[r²SCAN on r²SCAN+rVV10 geometries] a free-standing (100) film of 8 cation layers cut from tetragonal (P42/nmc) Hf0.5Zr0.5O2, indexed on a 3.6 × 3.6 × 5.2 Å cell, Hf and Zr in alternate planes, with 3 × (O replaced by NH) on each face per 37 Å² cell (remark: not checked against measurements): energy of the crystal that it was cut from relative to the bulk monoclinic (P21/c) phase = 113.7 meV per cation
[r²SCAN+rVV10] unsupported 4-cation-layer ZrO2 (111) slab cleaved from the cubic Fm-3m phase, bare, held to its symmetry (remark: not checked against measurements): energy of the crystal that it was cut from relative to the bulk monoclinic (P21/c) phase = 138.1 meV per cation